Formula; System; Functional; Remark; Areal density of contacts from the film's O to the electrode's Ta [per nm²]; Shortest length of contacts from the film's O to the electrode's Ta [Å]; Mean length of contacts from the film's O to the electrode's Ta [Å]; Areal density of contacts from the film's Zr to the electrode's Ta [per nm²]; Shortest length of contacts from the film's Zr to the electrode's Ta [Å]; Mean length of contacts from the film's Zr to the electrode's Ta [Å]
shorted metal-ferroelectric-metal structure of Pca2_1 Hf0.5Zr0.5O2(001) with Ta-terminated TaN(111) as top and bottom electrodes; 8 cation planes thick, ordered alloy, rock-salt TaN strained to fit the film, abrupt single-domain model, polarization counted from cubic fluorite, with 1/2 O removed for each outermost cation at its top interface, polarized away from the top interface, at the interface that the polarization points toward; r²SCAN+rVV10; "not checked against measurements; an electrode reconstructed"; 10.1; 2.00; 2.13; 15.1; 2.91; 3.32